DFT results

Within LDA, ordered SnS0.5Se1.5 in P-3m1 (+1% biaxial strain in the (0001) plane, other dimensions held) is found to have a hole effective mass mh* harmonically averaged over directions of 0.638 mₑ.
ordered Sc0.5Al0.5N in Cm was studied in PBE, where its ΔE relative to the P3m1 configuration equals -20.63 meV atom⁻¹.
PdRu2Si3 in P4mm was studied in SevenNet-l3i5 (machine-learned potential), where its enthalpy of formation equals -0.44 eV atom⁻¹.
NaLaBiI in P4/mmm was studied in PBE+D3, where its bulk elastic modulus equals 35 GPa.
A two-dimensional crystal of InSbSeTe2 (+3% biaxial strain in its plane) was studied in PBE, where its CBM effective mass equals 0.32 mₑ.
Within AM05, Pd3Ni3Zn2N2 in P4mm is found to have an average DOS within approximately ±0.2 eV of the Fermi level of 0.606 states/eV per atom.
cubic NbC was studied in PBE (remark: without LO-TO splitting), where its maximum zone-center phonon frequency (no LO-TO splitting) equals 518 1/cm. In the lab, it shows a zone-centre TO phonon of 17 THz (zone-centre optical mode, TO and LO not distinguished).
Within PBEsol, a two-dimensional crystal of SnSSe (remark: doubtful: the gap is so narrow that the bands may be crossed or inverted) is found to have a calculated direct band gap of 0.600 eV.
Within PBEsol, ordered Ta0.4Nb0.6C in Immm (-1.5% uniaxial strain along [100]) is found to have an average DOS within approximately ±0.2 eV of the Fermi level of 0.325 states/eV per atom, a ΔE vs. the undeformed cell of 4.217 meV atom⁻¹ and a σ (uniaxial, tension positive) of -8.031 GPa.
NbAg in P4/mmm was studied in r2SCAN, where its density equals 9.636 g/cm³, its average nearest-neighbour interatomic distance equals 2.775 Å, its cell length a equals 2.775 Å, its length of lattice vector c equals 4.494 Å and its Ag-site bond length averaged over the 14 nearest neighbours equals 3.058 Å.
VO2(R) (-1% biaxial strain in the (001) plane) was studied in PBEsol, where its cell length a equals 4.495 Å, its length of lattice vector c equals 2.828 Å, its density equals 4.822 g/cm³, its average nearest-neighbour interatomic distance equals 1.901 Å, its minimum distance from O to its nearest neighbors equals 1.901 Å and its maximum first-shell bond length around oxygen equals 1.906 Å. When unstrained VO2 (C4 (rutile type), P42/mnm) is measured, the density is 4.65 g/cm³. When unstrained VO2 (rutile, P42/mnm) is measured, a = 4.555, c = 2.851 Å (metallic phase, above 340 K transition).
PtNi3Si4 in Pm (+1.2% biaxial strain in the (010) plane) was studied in GFN1-xTB (tight binding) (remark: doubtful: it relaxed to a cell whose proportions differ from the given one's by over 8%), where its ΔE vs. the undeformed cell equals 1.103 meV atom⁻¹ and its mean in-plane stress (negative in compression) equals 0.976 GPa.
Within PBE, InSn in R-3m (remark: doubtful: it includes the strain energy of another functional's geometry) is found to have a relative energy E_rel (reference: C2/m structure) of 1.53 meV atom⁻¹.
trigonal LiNbO3 (+2.4% uniaxial strain along [0001]) was studied in PBE, where its cell length a equals 5.156 Å, its length of lattice vector c equals 14.34 Å, its density equals 4.461 g/cm³, its average nearest-neighbour interatomic distance equals 1.922 Å, its minimum distance from Li to its nearest neighbors equals 2.085 Å and its maximum first-shell bond length around lithium equals 2.269 Å. In experiments on unstrained LiNbO3 (R3c), a = 5.148, c = 13.863 Å (297 K) and the density is 4.64 g/cm³ (298 K).
Cs4FeGe2O7 in P-1 was studied in PBE+U, where its largest single-site spin moment (m_max) equals 3.730 Bohr magnetons.
A two-dimensional crystal of ordered W0.5Mo0.5Se2 was studied in r2SCAN, where its EA equals 3.87 eV.
GeSi9 in I-4 (on the lattice of SnSi9) was studied in PBE, where its lowest Γ-point phonon frequency excluding acoustic modes (imaginary reported as negative) equals 149.2 1/cm, its mean high-frequency relative permittivity equals 13.73 and its polarization-averaged long-wavelength refractive index equals 3.705.
Within revTPSS, cuprite Cu2O is found to have a calculated direct band gap of 0.508 eV. As measured, it has a band gap of 2.2 eV (0 K).
Within PBE, Ba2CuS3 in P-6 is found to have an enthalpy of formation of -1.12 eV atom⁻¹.
Within MACE-MPA-0 (machine-learned potential), MgInAlO4 in R3m is found to have an enthalpy of formation of -2.55 eV atom⁻¹.
Within MACE-MPA-0 (machine-learned potential), La2FeAlO6 in R-3 is found to have a bulk elastic modulus of 164 GPa.
Within PBEsol, tetragonal PbTiO3 in P4mm (+0.5% uniaxial strain along [001]) is found to have a ΔE vs. the undeformed cell of -0.049 meV atom⁻¹ and a σ (uniaxial, tension positive) of 0.046 GPa.
Within PBE+D3(BJ), VCl3 in R-3 (at 6 GPa) is found to have a cell length a of 5.677 Å, a length of lattice vector c of 15.98 Å, a density of 3.514 g/cm³, an average nearest-neighbour interatomic distance of 2.329 Å, a minimum distance from V to its nearest neighbors of 2.329 Å and a maximum first-shell bond length around vanadium of 2.331 Å. As measured, VCl3 (BiI3 type, R-3) at ambient pressure has a = 6.012 Å. As measured, VCl3 (R-3) at ambient pressure has a density of 2.87 g/cm³ (X-ray density).
Within r²SCAN+rVV10, Mo3WSe8 in Pmm2 (+1.5% biaxial strain in the (010) plane, other dimensions held) is found to have a calculated E_gap of 0.84 eV.